TbInF4 (No. 8) by r2SCAN → bulk elastic modulus 39 GPa
Na5Tb4Si4O16F (I-4) by r2SCAN → bulk elastic modulus 117 GPa